DFT results

compound	symmetry	system	method	remark	result	lab value
AgAsO3	Fd-3m	(100) facet	r2SCAN	-	surface energy 0.93 J/m2	-
Gd3H2C3O11	P3	-	HSE06	-	volume 10.6 Å³/atom	-
Sr2La2Sc2O7S	Cmmm	-	DD-r²SCANH with spin-orbit coupling	-	excess of the least direct gap over the band gap by DD-r2SCANH 0.00 eV	-
Cd2Cr3IrS8	R-3m	(01-15) facet	r2SCAN	may be polar	surface energy 0.98 J/m2	-
Bi6C14CsNa	P6	-	r²SCAN+rVV10	-	shear modulus 36 GPa; Young's modulus 90 GPa	-
rhombohedral perovskite GaLaO3	-	-	HSE06	-	calculated band gap 5.47 eV	GaLaO3 (orthorhombic perovskite, Pnma): band gap 4.4 eV
B12HHf4LiMg2	R3m	-	r2SCAN	-	volume 9.9 Å³/atom	-
AlSb2Ti4	I4/mcm	-	r2SCAN	-	shear modulus 55 GPa; Young's modulus 137 GPa	-
Hf3W2NiCu3	I4mm	-	r2SCAN	-	volume 15.5 Å³/atom	-
InLaN2	R-3m	-	HSE06	-	calculated least direct gap 2.68 eV	-
Ir2Mo6N3Os7	P-62m	-	r2SCAN	-	bulk modulus 378 GPa	-
As4BaCaCu3Fe	Cmmm	-	r2SCAN	-	volume 19.5 Å³/atom	-
KLiMgSbSe4Tl	R3m	-	G0W0 with spin-orbit coupling	-	calculated band gap 1.18 eV	-
Cu2PaRbS4	Cmcm	-	r2SCAN	-	energy of formation -1.31 eV/atom	-
Ta3MoNi2	Fmm2	(100) surface, no spin	r2SCAN	-	surface energy 2.99 J/m2	-
N3Nb2Ta	P-6m2	-	HSE06 with spin-orbit coupling	-	log10 of the conduction electrons per cm³ at 300 K by HSE06 19.8	-
BiGa24In8P31	Cm	-	r²SCANh	-	calculated band gap with spin-orbit coupling 0.93 eV; density 4.48 g/cm³; energy above competing phases 74 meV/atom	-
Hf2Zr2Tl2C3	P-3m1	(0001) surface	r2SCAN	-	work function 4.41 eV	-
HLa8Pt8	Cmm2	nonmagnetic calculation	r2SCAN	-	density 10.93 g/cm³; cohesive energy 5.87 eV/atom; states at Fermi level 0.654 per eV per atom	-
Mn3Ru6SbSn2	P-3m1	-	r2SCAN	-	bulk modulus 207 GPa	-
AlPt2Zr	P6_3/mmc	-	r2SCAN	-	volume 17.1 Å³/atom	-
Ba2HfZrPd4	P4/mmm	-	r2SCAN	-	energy of formation -0.55 eV/atom	-
AlCd2O6Pa	P2_1/c	neutral oxygen-site vacancy, O-rich limit	r2SCAN	-	defect formation energy 4.73 eV	-
Be7C2N2	Pmma	neutral nitrogen-site vacancy	r2SCAN	-	change of the net moment by a vacancy 1 μB	-
CoSi3Zr3	C2/m	-	r2SCAN	-	largest atomic moment 0.92 μB; magnetisation 0.00 T; size of the spin polarisation at Fermi level 0.00 %; lead of parallel spins over the best other order -13 meV per magnetic atom	-
Co2FeGa4	I4/mmm	(101) facet	r2SCAN	-	surface energy 1.42 J/m2	-
Mg4SnAs4	Pnma	compare: mixture	BEEF-vdW	-	formation energy in BEEF-vdW -0.439 eV per atom; spread of the formation energy over BEEF-vdW's ensemble 0.151 eV per atom; spread of the energy above the mixture of its competing phases 18 meV per atom; share of the ensemble in which it lies below the mixture of its competing phases 0.00 %	-
Li3N	P6_3/m	-	HSE06	-	calculated band gap 0.23 eV	Li3N (P6/mmm): band gap 2.2 eV (300 K)
Pb2S3Sr	Immm	neutral sulfur-site vacancy	r²SCAN+rVV10 with the RPA's correction	-	energy of a vacancy of S with the RPA's correction 3.42 eV	-
Er20Ru5RhPt54	I4	interstitial C	r2SCAN	-	binding energy of one added C atom 2.10 eV; volume that one added C atom takes up 3.4 Å³	-
Al5Ni3S	R-3m	(0001) facet, nonmagnetic calculation	r2SCAN	-	surface energy 0.04 J/m2	-
Cu3Ga3Ir7Li3Sb4Ti7	R3	-	r2SCAN	-	energy of formation -0.66 eV/atom	-